At the r²SCAN level, Nb$_2$ZnSr$_3$O$_9$ (P-3m1) shows a bulk modulus (K) of 157 GPa.
At the r²SCAN level, Au$_3$V$_2$Sb$_4$ (P6$_3$/mmc) shows a calculated VBM–CBM gap of 0.00 eV.
According to r2SCAN+rVV10, IrAuTe$_2$ (R-3m) has an electron band mass of 0.29 m₀.
At the r2SCAN+U level, Ir$_4$Cu$_3$O$_{12}$ (Im-3) shows a ⟨q$_{Bader}$⟩(Cu) of 1.20 e, a ⟨q$_{Bader}$⟩(Ir) of 1.97 e and a ⟨q$_{Bader}$⟩(O) of -0.96 e.
At the r2SCAN+rVV10 level, C$_{14}$H$_{12}$BrNO$_4$ (C2) shows a calculated lowest direct bandgap of 3.73 eV.
At the r²SCAN level, SrTa$_2$O$_{11}$P$_2$ (R-3m) shows a ⟨q$_{Bader}$⟩(Sr) of 1.73 e, a ⟨q$_{Bader}$⟩(Ta) of 3.12 e, a ⟨q$_{Bader}$⟩(P) of 3.89 e and a ⟨q$_{Bader}$⟩(O) of -1.43 e.
According to r²SCAN, ZnIrRuNb (F-43m) has a plasma energy of 1.11 eV, a √⟨v_F²⟩ of 3.55 ×10⁵ m/s and a resistivity–mean free path product (ρλ) of 163 ×10⁻¹⁶ Ω m².
According to r2SCAN+U+rVV10, VRb$_3$Br$_7$ (Cm) has an electron density-of-states effective mass of 1.9 m₀, an effective density of states for electrons at T = 300 K of 6.6e+19 cm^-3, a splitting between the lowest CB and the next like-spin CB of 0.03 eV, a separation between the spin-up and spin-down conduction band minima of 1.13 eV, a m$_h$ of 3.1 m₀ and an effective hole mass for density of states calculations of 2.8 m₀.